amorphous indium zinc oxide with an atomic In:Zn ratio of 5:1, In atom (neighbours O at 2.07, 2.13, 2.18 and 2.19 Å; H at 1.85 Å; nearest metal In at 3.15 Å; 1.85 Å from the defect) at an O vacancy holding two H (charge 0; as two H on metals; the missing O was bonded to 3 In; nearest metals In at 2.0 Å, In at 2.1 Å, In at 2.2 Å, In at 3.3 Å and Zn at 3.3 Å) | HSE06 on r2SCAN geometries (remark: such values missed their lab check, which had only other elements; a learned potential made the glass) | ¹¹⁵In NQCC (C_Q) 146 MHz | EFG asymmetry parameter η 0.77
amorphous indium zinc oxide with an atomic In:Zn ratio of 2:1, In atom (bonded to 5 O; to 6 O without the defect; 2.43 Å from the defect) at an O vacancy with one H 2.5 Å away (charge -1; as H on metal; the missing O was bonded to 4 In; the metals nearest to the vacant site are In at 1.6 Å, In at 1.9 Å, In at 2.4 Å, In at 2.6 Å and Zn at 3.6 Å) | LAK on r2SCAN geometries (remark: such values missed their lab check, which had only other elements; a learned potential made the glass; it may ionize in a larger cell; metals trap two of the electrons, and in HSE06 such forms are almost never as stable as charge +1) | ¹¹⁵In NQCC (C_Q) -58 MHz
amorphous indium gallium zinc oxide with an atomic ratio of In:Ga:Zn = 3:2:1, In atom (bonded to 6 O; 2.80 Å from the defect) at interstitial H (charge +1; as a hydroxyl; nearest metals Ga at 2.5 Å, In at 2.6 Å, In at 2.7 Å, In at 2.8 Å and In at 2.8 Å) | r2SCAN (remark: such values missed their lab check, which had only other elements; a learned potential made the glass) | ¹¹⁵In NQCC (C_Q) 172 MHz | EFG asymmetry parameter η 0.48
amorphous In2O3, In atom (bonded to 7 O; to 6 O without the defect; 3.93 Å from the defect) at an O vacancy (charge +2; the missing O was bonded to 3 In; nearest metals In at 2.3 Å, In at 2.3 Å, In at 2.6 Å, In at 3.0 Å and In at 3.5 Å) | r2SCAN (remark: such values missed their lab check, which had only other elements; a learned potential made the glass; includes a lasting rearrangement of the glass) | ¹¹⁵In NQCC (C_Q) 162 MHz | EFG asymmetry parameter η 0.14